DFT results

Task: estimate the MACE-MPA-0 (machine-learned potential) result for tetragonal ordered Hg0.5Cd0.5S0.75Se0.25 (P4/mmm, #123) (remark: without LO-TO splitting).
Answer: highest Γ-point phonon frequency 210 1/cm

Task: estimate the r2SCAN result for trigonal Ga3B3As4Bi2 (P3m1, #156).
Answer: cell parameter a 3.870 Å, cell length c 19.07 Å, mass density 6.441 g/cm^3, average distance from each atom to its closest neighbor 2.273 Å and minimum distance from Ga to its nearest neighbors 2.403 Å

Task: estimate the BEEF-vdW result for monoclinic Ru4Rh3Co (Pm, #6).
Answer: magnetic moment 0.24 μB/atom

Q: What does r2SCAN give for Ti5Ga2 (C2/m)?
A: The mean atomic volume is 16.2 Å³ per atom.

Q: What does OFR2 give for rhombohedral CsK2Au3Sb2 (R-3m, #166) (remark: doubtful: it includes the strain energy of another functional's geometry)?
A: The formation energy from the elements is -0.49 eV/atom.

Task: estimate the LDA result for trigonal Pt3CuAl2 (P3m1, #156).
Answer: D(E) averaged from about 0.2 eV below to about 0.2 eV above EF 0.433 states/eV per atom

Task: estimate the LDA result for Al6Si5 (R-3c) (-1% uniaxial strain along [0001]).
Answer: mean atomic volume 18.6 Å³ per atom

Q: What does PBEsol give for trigonal Zn6STe5 (P3m1, #156) (-3% isotropic strain within the (10-10) plane)?
A: The strain-induced change in total energy is 15.27 meV/atom and the mean in-plane stress σ∥ (positive = tensile) is -3.043 GPa.

Task: estimate the HSE12s result for trigonal VW3Se7Te (P3m1, #156).
Answer: calculated Eg 0.00 eV

Task: estimate the SevenNet-l3i5 (machine-learned potential) result for trigonal SnZn5Te6 (P3m1, #156).
Answer: mean atomic volume 31.6 Å³ per atom

Q: What does SevenNet-l3i5 (machine-learned potential) give for Hf3Ta2VN6 (P3m1)?
A: The Hill shear modulus is 123.3 GPa, the Young's modulus (Voigt–Reuss–Hill average) is 323.4 GPa, the C11 is 454.1 GPa, the C12 is 197.7 GPa, the C13 is 195.8 GPa and the C33 is 487.2 GPa.

Task: estimate the PBEsol result for Ba2Ag4In3Ga (P-4m2) (+0.5% uniaxial strain along [110]).
Answer: mean atomic volume 25.2 Å³ per atom

Task: estimate the PBEsol result for orthorhombic TaWMo4CoIr (Pmm2, #25).
Answer: D(E) averaged from about 0.2 eV below to about 0.2 eV above EF 1.225 states/eV per atom, near-EF spin polarization -3.47 % and maximum local spin moment 0.734 Bohr magnetons

Q: What does EAM (force field) give for orthorhombic Au9CuNi2 (Cmmm, #65)?
A: The Hill shear modulus is 33.33 GPa, the Young's modulus (Voigt–Reuss–Hill average) is 93.23 GPa, the Poisson's ratio (Hill) is 0.399, the aggregate compressional wave velocity VP is 3.374 km s⁻¹, the polycrystalline transverse sound velocity is 1.386 km s⁻¹ and the Debye temperature from elastic wave velocities is 187.0 K.

Task: estimate the PBEsol+DMFT result for V3Se2Te4 (P3m1).
Answer: largest screened d-shell local moment in the paramagnetic phase 0.769 Bohr magnetons, maximum equal-time d-shell moment 1.989 Bohr magnetons and ratio of the quasiparticle effective mass to the band mass 1.746

Task: estimate the EAM (force field) result for triclinic Fe6PdPt3Ni4 (P1, #1).
Answer: mean atomic volume 11.9 Å³ per atom

Q: What does SevenNet-0 (machine-learned potential) give for rhombohedral HfSiC2 (R3m, #160) (remark: without LO-TO splitting)?
A: The highest Γ-point phonon frequency is 836 1/cm.

Q: What does PBEsol give for monoclinic ordered Ge2.5Si1.5C3 (Cm, #8) ((001) plane strained biaxially by +2%, remaining dimensions unchanged) (remark: doubtful: two programs disagree under PBEsol)?
A: The strain-induced change in total energy is 10.32 meV/atom.

Q: What does r2SCAN-L give for orthorhombic TbOF (Cmme, #67)?
A: The mean atomic volume is 12.0 Å³ per atom.

Task: estimate the HSE06+BSE result for monoclinic MgTiSi2O7 (C2, #5).
Answer: lowest direct exciton binding energy 1.291 eV, E_opt (first bright exciton) 3.741 eV, threshold energy for strong absorption (10 per micrometer) 4.072 eV, reflectance at 589 nm 10.75 % and RI at 589 nm 1.976

Q: What does sX-LDA give for orthorhombic ordered NaIn0.5Ga0.5Te2 (Amm2, #38) (remark: doubtful)?
A: The harmonic average of the effective mass of holes over crystal directions is 1.046 m_e.

Task: estimate the SevenNet-l3i5 (machine-learned potential) result for tetragonal Cs2InCl5 (P4/mmm, #123).
Answer: C44 3.12 GPa, Poisson's ratio (Hill) 0.294, aggregate compressional wave velocity VP 2.190 km s⁻¹, polycrystalline transverse sound velocity 1.183 km s⁻¹ and Debye temperature from elastic wave velocities 116.5 K

Q: What does r2SCAN-L give for BeMg6Te7 (R3)?
A: The harmonic average of the effective mass of holes over crystal directions is 0.462 m_e.

Task: estimate the LDA+SOC result for triclinic VN4 (P-1, #2) (remark: not the ground state).
Answer: D(E) averaged from about 0.2 eV below to about 0.2 eV above EF 0.436 states/eV per atom, maximum local spin moment 1.406 Bohr magnetons and largest orbital moment magnitude on any atom 0.024 Bohr magnetons